DFT results

[r2SCAN on HSE06 geometries] m-ZrO2, Ti at the Zr position neighboring a native O interstitial, charge -1, spin 1/2, about C1 symmetry, nucleus: Ti with 7 O at 1.84 to 2.61 Å, part of the defect, 3.64 Å from the atom with the most spin (remark: this charge is never the stable one): integrated spin magnetization in the atom's Voronoi volume = -0.001 electrons
[r2SCAN on HSE06 geometries] HfO2 in Pca2_1, No. 29, Mg at the Hf position, charge -1, spin 1/2, about C1 symmetry, nucleus: Hf with 7 O at 2.02 to 2.26 Å, 2.26 Å from the atom with the most spin (remark: this charge is never the stable one; the electron may be partly the host's own): integrated spin magnetization in the atom's Voronoi volume = -0.012 electrons
[PBEsol on HSE06 geometries] HfZrO4 in Pc, C on O's site next to Y on Zr's site, polar orthorhombic phase, Hf and Zr in alternate (001) planes, charge 0, spin 1/2, on the O site with 2 Hf and 1 Zr at a mean 2.11 Å, about C1 symmetry, nucleus: Y with 7 O at 2.16 to 2.99 Å and 1 C at 2.52 Å, part of the defect, 2.52 Å from the atom with the most spin (remark: this charge is never the stable one): integrated spin magnetization in the atom's Voronoi volume = 0.050 electrons
[r2SCAN on HSE06 geometries] hafnon (HfSiO4), Bi at the Hf position, charge 0, spin 1/2, about D2d symmetry, nucleus: Bi with 8 O at 2.21 to 2.35 Å, part of the defect and with the most spin: integrated spin magnetization in the atom's Voronoi volume = 0.250 electrons